Calculated properties

Formula & Symmetry & Case & Theory & Work function [eV] \\
\hline
Ca5Au2 & C2/c & (111) surface & r²SCAN & 2.71 \\
C16 Zr2Ni & I4/mcm & (100) surface, no spin & r²SCAN & 3.74 \\
orthorhombic La$_{3}$Mg$_{4}$Si$_{4}$ & #71 & (121) face & r²SCAN & 3.38 \\
kotulskite (PdTe) & #194 & (20$\bar{2}$1) face & GGA-PBEsol & 4.77 \\
tetragonal Zr$_{4}$NiCu & #97 & (310) face, spin-restricted & r²SCAN & 3.71 \\
MoNi5Cu2 & I4/mmm & (112) surface, no spin & r²SCAN & 4.76 \\
monoclinic Cr$_{3}$Se$_{4}$ & #12 & (100) face & r²SCAN & 5.50 \\
LiCa3Ni & Pnma & (101) surface, no spin & r²SCAN & 2.64 \\
HfNbInC & P63mc & (10-10) surface & r²SCAN & 3.97 \\
tetragonal Ag$_{6}$ZnIn$_{2}$ & #136 & (211) face & r²SCAN & 4.18 \\
orthorhombic Sc$_{4}$TeS$_{2}$ & #63 & (130) face & r2SCAN+rVV10 & 3.11 \\
rhombohedral Li$_{2}$Pr$_{2}$Cu$_{15}$ & #166 & (01$\bar{1}$2) face & r²SCAN & 3.53 \\
monoclinic CrFe$_{2}$As$_{6}$ & #10 & (013) face & r²SCAN & 4.96 \\
orthorhombic Hf$_{2}$TiN & #71 & (103) face & r²SCAN & 3.74 \\
NbOsB & Pbam & (130) surface & r²SCAN & 4.93 \\
orthorhombic PdCu$_{4}$ & #65 & (151) face & r²SCAN & 4.81 \\
cubic Y$_{12}$Ni$_{6}$Zn & #204 & (111) face & r²SCAN & 3.33 \\
cubic Er$_{3}$InN & #221 & (110) face & GGA-PBEsol & 2.74 \\
Y2Ni3Ir & R-3m & (10-17) surface, no spin & GGA-PBEsol & 3.55 \\
orthorhombic DyRuB$_{2}$ & #62 & (210) face & r²SCAN & 3.93 \\
tetragonal Fe$_{2}$Ni$_{3}$ & #139 & (107) face & r²SCAN & 4.77 \\
orthorhombic ZrRhCu & #63 & (130) face & r²SCAN & 3.98 \\
cubic Sr$_{2}$Ir & #225 & (211) face & r²SCAN & 2.47 \\
hexagonal TbZrB$_{4}$ & #191 & (11$\bar{2}$4) face & r²SCAN & 3.36 \\